2H-Se2W, phosphorus substitutional on selenium, 2H polytype, at the measured lattice, charge -1, atom: Se with 3 W at 2.52 Å, 3.3 Å from the defect | r2SCAN | ground-state q_Bader(Se) -0.55 e | Δq_Bader(Se) relative to the pristine bulk -0.01 e